DFT results

crystal & space group & functional & crystal density [g cm⁻³] & formation energy ΔE$_{cp}$ relative to the most competing phases [meV/atom] & cohesive energy E$_{c}$ [eV atom⁻¹] & density of states at the Fermi level [per eV per atom] \\
\hline
MnFe$_{3}$Co$_{2}$Rh$_{2}$ & Pn$\bar{3}$m, #224 & r2SCAN & 8.94 & 46 & 4.94 & 0.26 \\